{"formula": "(010) triclinic ordered CuIn0.5Al0.5Se1.5S0.5 surface", "sg": "P1, no. 1", "case": "terminated by Cu over Se, from the bulk band edges", "xc": "HSE06", "IP [eV]": 5.82}
{"formula": "SnSSe (Se fraction 0.375)", "sg": "Pnma, no. 62", "case": "substitutionally disordered alloy", "xc": "r2SCAN+rVV10", "average volume per atom [Å3/atom]": 25.6}
{"formula": "LuMoO4Br", "sg": "P-1", "case": "(001) surface, ending in O over Br and Mo", "xc": "r²SCAN", "offset of occupied surface levels above the VB edge [eV]": 0.39, "directionally averaged tensile surface stress [N/m]": 0.3}
{"formula": "hexagonal DyAl3C3", "sg": "P6_3/mmc, no. 194", "case": "V_C, site 4f at 1/3 2/3 0.09, in the growth that favours it most", "xc": "r2SCAN with HSE06 band edges", "remark": "further charges may be stable; By its imaginary polar vibration the perfect crystal would distort at 0 K, and these numbers are for the undistorted form", "defect formation energy at the valence band maximum (q = +2) [eV]": -0.30, "defect formation energy at the valence band maximum (q = +1) [eV]": 0.18, "defect formation energy at the valence band maximum (q = 0) [eV]": 0.66}
{"formula": "monoclinic C9H5N3", "sg": "P2_1/c, no. 14", "case": "V_C, site 4e at 0.17 0.23 0.48, in equilibrium with the phases into which the crystal would decompose", "xc": "r2SCAN+rVV10 with HSE06 band edges", "defect formation energy at the valence band maximum (q = 0) [eV]": 0.14}
{"formula": "(100) B2 ZrRu surface", "case": "terminated by a half layer of Ru over Zr", "xc": "r²SCAN", "surface energy per unit area [J m-2]": 2.42}
{"formula": "rock-salt MgO", "case": "H_i-V_Mg", "xc": "HSE06", "remark": "shallow levels aren't counted", "upper limit of the stable charge-state range [e]": 1, "min. stable charge state [e]": -3}
{"formula": "Rb2Pt3S4", "sg": "Fmmm", "case": "O on S's site, in the growth that favours it most", "xc": "r2SCAN+rVV10 with HSE06 band edges", "midgap formation energy [eV]": 1.65}
{"formula": "Li2(OH)I", "sg": "Pnma", "case": "I vacancy", "xc": "r2SCAN with HSE06 band edges", "transition level ε(0/+1) measured from the VBM [eV]": 3.90, "transition level ε(0/+1) measured down from the CBM [eV]": 1.55, "transition level ε(-1/0) measured from the VBM [eV]": 5.02, "transition level ε(-1/0) measured down from the CBM [eV]": 0.43}
{"formula": "(110) cubic Zr2TiAl surface", "sg": "Fm-3m, no. 225", "case": "terminated by Zr2TiAl over Zr2TiAl", "xc": "r²SCAN", "surface energy per unit area [J m-2]": 1.75}
{"formula": "monoclinic Mg3Al14O24", "sg": "Cm, no. 8", "case": "V_O, site 2a at 0.27 0 0.63", "xc": "r2SCAN with HSE06 band edges", "remark": "further charges may be stable", "number of unpaired electrons in the +2 charge state": 0.00, "number of unpaired electrons in the +1 charge state": 1, "number of unpaired electrons in the 0 charge state": 0.00}
{"formula": "trigonal DyAl3Cl12", "sg": "P3_112, no. 151", "case": "Cl_i", "xc": "HSE06", "remark": "4f levels left out", "transition level ε(-1/+1) measured from the VBM [eV]": 1.42, "transition level ε(-1/+1) measured down from the CBM [eV]": 4.28}
{"formula": "wurtzite ZnO", "sg": "P63mc", "case": "Al on Zn's site next to Si on Zn's site", "xc": "HSE06", "binding energy (isolated defects minus complex) for Al_Zn^• + Si_Zn^•• → (Al_Zn-Si_Zn)^••• [eV]": -1.16}
{"formula": "orthorhombic CoSbS3", "sg": "Pnma, no. 62", "case": "Sb_S, site 4c at 0.5 0.25 0.6", "xc": "r2SCAN with HSE06 band edges", "remark": "further charges may be stable", "number of unpaired electrons in the 0 charge state": 1, "number of unpaired electrons in the -1 charge state": 0.00}
{"formula": "PtS", "sg": "P42/m", "case": "(101) surface, ending in Pt over 2 S, from the bulk band edges", "xc": "r²SCAN", "IP [eV]": 5.51}
{"formula": "(110) cubic ordered ZnTe0.125Se0.875 surface", "sg": "F-43m, no. 216", "case": "terminated by Zn4Se4 over Zn4TeSe3, from the bulk band edges", "xc": "r²SCAN", "IP [eV]": 5.75}